Computed values

DFT-PBEsol predicts that tetragonal CoNiAl (space group I41md) has a formation energy of -0.33 eV per atom.
WC gives the (11-20) surface of TiTaC (space group P3m1) (7.6 Å film) (remark: doubtful: it includes the strain energy of another functional's geometry) a surface energy of 3.20 J/m².
DFT-PBEsol predicts that the (100) surface plane of tetragonal lithium zinc orthophosphate (LiZnPO4) (space group I-4) (7.1 Å thick layer) has a surface energy of 0.65 J/m².
DFT-PBEsol gives Pb5S3Te2 (space group R-3m) a formation energy of -0.47 eV per atom.
PBEsol+DMFT predicts that a neutral vacancy on the O sublattice (VO) (site 1 of 3) in monoclinic iron(II) diphosphate (Fe2P2O7) (space group C2/m) (simulation box of 33 atoms) has a largest lasting moment of a d shell in the paramagnet of 3.891 μB and a largest instantaneous moment of a d shell of 3.905 μB.
DFT (LDA) gives a Zn dopant on a Mg site (ZnMg) in hexagonal MgYIn (space group P-62m) (16.7% Zn substitution) a density of states within about 0.4 eV of the Fermi level of 0.315 states/eV per atom.
DFT-r2SCAN predicts that the (100) surface plane of orthorhombic CaZn2GaAl (space group Imm2) (10.2 Å thick layer) has a mean distance to the nearest neighbour of 2.643 Å, a distance between the film's outermost nuclei of 8.529 Å and a shortest distance between two atoms of 2.458 Å.
rMS-RPBEl predicts that a neutral As-on-B antisite (site 1 of 5) in Ga3B5N4As4 (space group Cm) (32-atom cell) has a density of states within about 0.4 eV of the Fermi level of 0.085 states/eV per atom.
DFT-PBEsol gives the (110) surface plane of cubic Y2ZnIn (space group Fm-3m) (12.8 Å thick layer) a work function of 3.73 eV.
PET-OMat-S (machine-learned potential) predicts that the (100) surface plane of tetragonal U2Ir2Sn (space group P4/mbm) (7.6 Å thick layer) has a surface energy of 1.50 J/m².
DFT (LDA) gives the (100) surface of KTlS (space group P21/m) (5.6 Å film) a theoretical smallest direct gap of 1.544 eV.
HSE06+D3 predicts that BiSb5Se4S2Te3 (space group P1) has a mean distance from Sb to its 6 nearest neighbours of 2.950 Å.